TaC [Fm-3m], P trapped at a vacancy of Ta, P next to 3 C; r2SCAN (remark: not checked against measurements; the small cell strains the interstitial, raising its energy); vacancy trapping energy of interstitial phosphorus neglecting zero-point energy (positive when trapping is favorable): 5.86 eV; ZPE-corrected binding energy of interstitial phosphorus to the vacancy (positive for attraction): 5.88 eV
RuO2 (ruthenium oxide) [P42/mnm], P at a vacancy trap on the Ru sublattice, P adjacent to 6 O; r2SCAN+rVV10 on rescaled r2SCAN geometries (remark: not checked against measurements; run without spin, though r2SCAN would give the crystal moments); vacancy trapping energy of interstitial phosphorus neglecting zero-point energy (positive when trapping is favorable): 5.86 eV; trapping energy of interstitial phosphorus at the vacancy (positive if trapping is favourable, including r2SCAN zero-point energy): 5.90 eV